Ti2CuHg (space group No. 99), (001) facet, slab: large
functional: DFT (r2SCAN)
adsorption energy of F by r2SCAN: 0.05 eV

marcasite-type cobalt ditelluride, (120) facet, slab: large
functional: DFT (r2SCAN)
adsorption energy of F by r2SCAN: 0.30 eV